DFT results

Q: What does r²SCAN give for MgB2O4 in I-4?
A: The bulk modulus K is 179 GPa.

Q: What does r²SCAN give for Sr3Fe2O5I2 in I4/mmm?
A: The maximum magnetic moment on an individual atom is 3.59 μ_B, the J_s is 0.00 T and the E(lowest non-FM order) − E(FM) is -366 meV per magnetic atom.

Task: estimate the r2SCAN+rVV10 result for VTiNaO5 in Pmn21.
Answer: shear modulus 36 GPa and Young's modulus 91 GPa

Q: What does r²SCAN give for NbOsK2O6 in Fm-3m?
A: The ρ is 6.20 g/cm3 and the cohesive energy (E_coh) is 5.46 eV per atom.

Task: estimate the r²SCAN result for Cu4PdGd in F-43m.
Answer: ρ 9.86 g/cm3, formation energy ΔE_cp relative to the most competing phases -22 meV atom⁻¹, cohesive energy (E_coh) 4.27 eV per atom and D(E_F) 0.48 per eV per atom

Q: What does r²SCAN give for Ba2Ag9Al8 in R-3m?
A: The formation energy from the elements is -0.18 eV per atom.

Task: estimate the r²SCAN result for rocksalt CsBr in Fm-3m.
Answer: net magnetic moment μ 0.00 μB per atom

Task: estimate the r²SCAN result for Nd5Fe4Ni15B6 in P6/mmm (remark: 4f moments left out; the magnetic order is undecided).
Answer: maximum magnetic moment on an individual atom 3.01 μ_B, J_s 0.00 T, absolute spin polarisation at the Fermi level 0.0 % and E(lowest non-FM order) − E(FM) 0.0 meV per magnetic atom